DFT results

* Co4HfV3 (Im-3m, No. 229): PBEsol enthalpy of mixing ΔH_mix from the Pm-3m end members CoV and CoHf 67.94 meV atom⁻¹, ν_VRH 0.357, longitudinal sound velocity v_l (polycrystalline) 5.585 km s⁻¹, aggregate shear-wave velocity V_S 2.637 km s⁻¹, Θ_D (elastic) 379.9 K